CsErTa6Cl18 (P-31c, #163)
functional: HSE
remark: 4f levels left out
calculated band gap: 1.80 eV

HfNbC (Pmn21)
functional: r²SCAN
DOS at E_F with SOC: 0.36 per eV per atom
cohesion energy calculated with SO coupling: 7.30 eV per atom

V2Ni9As (P4/mmm)
functional: r²SCAN
interband ε_2 at 3 eV: 19
interband ε_2 at 5 eV: 7.1

Ba2Au3InGe4 (P-4m2, #115)
functional: r²SCAN
wavelength of the reflectance dip: 750 nm
reflectivity at the bottom of the spectral dip: 47 %

BaNi6As2 (P4/mmm, #123)
functional: r²SCAN
E_form: -0.34 eV per atom

ScMn2B2 (I4/mmm, #139)
functional: r²SCAN
principal EFG component V_zz at the Sc site: -1.48 ×10²¹ V/m²
quadrupole asymmetry parameter for scandium: 0.00
magnitude of the Sc quadrupole coupling constant: 7.86 MHz
highest-frequency Sc NQR line: 1.69 MHz
principal EFG component V_zz at the Mn site: 2.66 ×10²¹ V/m²
quadrupole asymmetry parameter for manganese: 0.00

YTiSn (P4/nmm, #129)
functional: r²SCAN
electron occupation of the 4d subshell per yttrium atom: 2.1
mean energy of the filled yttrium 4d states measured from the Fermi level: -1.69 eV
electron occupation of the 3d subshell per titanium atom: 2.8
mean energy of the filled titanium 3d states measured from the Fermi level: -1.21 eV
electron occupation of the 5s subshell per tin atom: 1.3
mean energy of the filled tin 5s states measured from the Fermi level: -7.70 eV

VWRh6 (P4/mmm)
functional: r²SCAN
principal EFG component V_zz at the V site: -0.05 ×10²¹ V/m²
quadrupole asymmetry parameter for vanadium: 0.00
magnitude of the V quadrupole coupling constant: 0.063 MHz
highest-frequency V NQR line: 0.013 MHz

Ca2ZrPt3Ge4 (P-4m2, #115)
functional: r²SCAN
shear modulus G: 33.0 GPa
Young's modulus of elasticity: 90.0 GPa
Poisson ratio: 0.36
theoretical density: 8.83 g/cm^3
bulk modulus −V(∂P/∂V): 110 GPa
universal elastic anisotropy (A_U): 0.08

Mn4PaSnS8 (R3m, #160)
functional: HSE
calculated band gap: 0.00 eV

Rb4(O2)2Cl (P2/m, #10)
functional: r²SCAN+rVV10 shifted to the HSE06 gap
calculated onset–gap separation (E_onset − E_gap): 0.98 eV
photon energy at which the direct absorption coefficient reaches 10 μm⁻¹: 6.34 eV
α_dir(589 nm): 0.11 per μm
photovoltaic efficiency limit of a 0.5 μm film from direct optical transitions: 5.9 %

Ni2NbAl (Fm-3m, #225)
functional: r²SCAN
ratio of absorption cross-section to particle volume for a small sphere suspended in water at wavelengths of 400 to 700 nm: 8.7 μm²/μm³
ratio of absorption cross-section to particle volume for a small sphere suspended in water at wavelengths of 700 to 1350 nm: 6.1 μm²/μm³

BiPd2Se3 (P-3m1)
functional: r²SCAN
bulk elastic modulus: 58 GPa

RbAgZrTe2S (P21/m)
functional: r²SCAN+rVV10
band center ε_5s − E_VBM of occupied Te states: -11.33 eV
electron occupation of the 5p subshell per tellurium atom: 4.7
band center ε_5p − E_VBM of occupied Te states: -2.71 eV
electron occupation of the 3p subshell per sulfur atom: 4.7
band center ε_3p − E_VBM of occupied S states: -3.93 eV

C8H12ClNO2 (Cc, #9)
functional: r²SCAN+rVV10
mean C Bader volume: 9.8 Å^3
mean H Bader volume: 4.7 Å^3
mean O Bader volume: 19.4 Å^3
mean N Bader volume: 14.4 Å^3
mean Cl Bader volume: 35.5 Å^3

Sr2Mg12Ag7 (P-6, #174)
functional: r²SCAN
Drude plasma energy ħΩ_p: 4.74 eV
root mean square (RMS) electron velocity on the Fermi surface: 6.75 ×10⁵ m/s
product of electrical resistivity ρ and carrier mean free path λ: 16.1 ×10⁻¹⁶ Ω m²
minimum unscreened plasma frequency: 4.28 eV
maximum plasma energy ħω_p: 5.56 eV
best-axis ρλ: 12.0 ×10⁻¹⁶ Ω m²

KIn2UCl8 (P2/m, #10)
functional: r²SCAN+rVV10
site-projected magnetic moment of U: 1.17 μ_B

K2AgEuCl6 (R-3m)
functional: r²SCAN+rVV10
mean K Bader volume: 25.6 Å^3
mean Ag Bader volume: 17.3 Å^3
mean Eu Bader volume: 16.9 Å^3
mean Cl Bader volume: 34.8 Å^3

Ce3ZnAlS7 (P63, #173)
functional: r²SCAN
electron occupation of the 3p subshell per sulfur atom: 4.7
band center ε_3p − E_VBM of occupied S states: -3.12 eV

ZrHSeI (R3m, #160)
functional: r²SCAN+rVV10
volume per atom: 20.8 Å^3/atom

LaPd4Se2 (P42/mnm)
functional: r²SCAN
PDOS(E_F) of lanthanum 5d orbitals per eV per atom of La: 0.26
PDOS(E_F) of lanthanum 4f orbitals per eV per atom of La: 0.068
PDOS(E_F) of palladium 4d orbitals per eV per atom of Pd: 0.56
PDOS(E_F) of selenium 4p orbitals per eV per atom of Se: 0.37

Ag2V3SbS6 (Amm2, #38)
functional: r²SCAN
calculated band gap: 0.00 eV

LaGe3 (Cmcm, #63)
functional: r²SCAN
ρ × λ (worst axis): 71.8 ×10⁻¹⁶ Ω m²

Rh6Zn5Ge (Cmmm, #65)
functional: r²SCAN
interband ε_2 at 0.5 eV: 28
interband ε_2 at 0.75 eV: 17
interband ε_2 at 1 eV: 14
interband ε_2 at 1.25 eV: 13
interband ε_2 at 1.5 eV: 13
interband ε_2 at 2 eV: 15